Calculated properties

formula  case  theory  remark  result
Cl in place of one Si atom in the top plane of the Mo/Si-terminated tetragonal MoSi2(110) surface  Cl does not stay on-site when relaxed  r²SCAN+rVV10 on rescaled rev-vdW-DF2 geometries  the same calculation in rev-vdW-DF2 missed its lab check on pure metals  substitution energy (Cl taken from gaseous HCl minus ½ H2, Si returned to solid Si) -0.35 eV; segregation energy (from the like site 4.5 Å deep, negative if this site is favored) -4.60 eV
C_Si defect 2.8 Å beneath the Si/Ti-terminated (131) surface of C54 TiSi2  lattice parameters a < b < c, C moves off the lattice site on relaxation  rev-vdW-DF2  this method missed its lab check on pure metals  substitution energy (C taken from gaseous CH4 minus 2 H2, Si returned to solid Si) 3.74 eV; segregation energy (from the like site 4.6 Å deep, negative if this site is favored) -0.34 eV
molybdenum incorporated substitutionally at one site in the highest atomic plane of the stepped rhodium (211) surface  -  RPBE on rescaled rev-vdW-DF2 geometries  the same calculation in rev-vdW-DF2 missed its lab check on pure metals  substitution energy (Mo taken from solid Mo, Rh returned to solid Rh) -0.10 eV; segregation energy (from the like site 4.5 Å deep, negative if this site is favored) 0.72 eV
Sn in place of one Mo atom 2.3 Å below the stepped Mo(321) surface  -  BEEF-vdW on rescaled rev-vdW-DF2 geometries  the same calculation in rev-vdW-DF2 missed its lab check on pure metals  substitution energy (Sn taken from solid α-Sn, Mo returned to solid Mo) 0.95 eV; segregation energy (from the like site 4.0 Å deep, negative if this site is favored) 0.20 eV